First-principles data

BaPdZnAs2 (space group C2/m), +2.4% biaxial strain in the (001) plane, other dimensions held by PW91 -> computed band gap E_g 0.0 eV